DFT results

According to RPBE ΔSCF on r2SCAN+rVV10 geometries, a surface Mo atom (bonded to H and 10 Mo, and to Si of the adsorbate; level with the adsorbate-free surface's top heavy atom; one of 2 alike) beside intact adsorbed SiH3(NEt2) on bare Mo(110) (coverage 0.89 per nm²) (remark: its lab check passed, but had no case like this; at best metastable, as a reacted form is lower) has a binding energy of the Mo 3d5/2 photoemission line (zero at the Fermi level, calibrated using one measured line) of 227.64 eV and a Mo 3d5/2 chemical shift referenced to the substrate's own Mo 3d5/2 line of -0.26 eV.